Within DFT-PBEsol, orthorhombic potassium palladium sulfide (K₂PdS₂) in Immm, No. 71 is found to have a calculated smallest direct gap of 1.599 eV.
Within HSE03, rhombohedral BiGe₂ScTe₅ in R3m, No. 160 is found to have a calculated smallest direct gap of 0.657 eV.
Within DFT-HSE06, cubic cadmium mercury sulfide (CdHg₃S₄) in P4̄3m, No. 215 is found to have a calculated smallest direct gap of 0.784 eV, a hole mass (harmonic mean over directions) of 0.190 m_e, a shear modulus (Hill average) of 18.24 GPa, a Young's modulus (Hill average) of 49.65 GPa, an elastic constant C11 of 72.74 GPa and an elastic constant C12 of 52.75 GPa.
Within HSE06+D3(BJ), triclinic C₁₈H₁₈Cl₂N₂O₂ in P1̄, No. 2 (-2% biaxial strain in the (010) plane) is found to have a calculated smallest direct gap of 3.872 eV and a hole mass (harmonic mean over directions) of 2.851 m_e.